Simulation summary

DFT (PBEsol) run on α-cristobalite SiO2(101) with 4.9 single silanols per nm², band of the antisymmetric Hf-O stretch of OH bonded to Hf (mixed with the bend of OH bonded to Hf; one mode per cell) at the reacting site before the step O-Hf(C5H5)(OH)2* + H2O → O-Hf(OH)3* + CpH (earlier: HfCp(NMe2)3 binds at O-H and loses NMe2 as HNMe2, then H2O replaces the grafted group's NMe2 with OH, releasing HNMe2 (twice)), 1.6 nm² cell (remark: not checked against measurements) finished: per-cell infrared absorption intensity for light polarized normal to the surface = 1.1 km/mol